First-principles data

We ran r2SCAN+rVV10 on (001)-oriented polar orthorhombic Hf0.5Zr0.5O2 (space group Pca2_1) between short-circuited titanium-terminated TiN(111) electrodes (8 cation planes thick, ordered alloy, rock-salt TiN strained to fit the film, abrupt single-domain model, polarization counted from cubic fluorite, with 1/2 O added and 1/2 H added for each outermost cation at its top interface, polarized away from the top interface, planes counted from the interface that the polarization points away from) (remark: not checked against measurements; the film became distorted at an interface) and found that its g(E_F) for cation layer 1 is 0.046 per eV per cation, its g(E_F) for cation layer 2 is 0.0052 per eV per cation, its g(E_F) for cation layer 3 is 0.00064 per eV per cation, its g(E_F) for cation layer 4 is 0.00034 per eV per cation, its g(E_F) for cation layer 5 is 0.0019 per eV per cation and its g(E_F) for cation layer 6 is 0.020 per eV per cation.